Computed values

H<sub>2</sub>O* → OH* + H* on Ru(10-15) with 2.4 Me-amd per nm², 1.69 nm² cell, Me-amd: N,N'-dimethylacetamidinate by rev-vdW-DF2 → transition-state O–H bond length for the bond being broken 1.44 Å, magnitude of the TS imaginary frequency with the slab atoms held fixed 1146 cm-1, net QTAIM charge on the adsorbate in the transition state -0.40 e, ΔZPE‡ (forward) -0.20 eV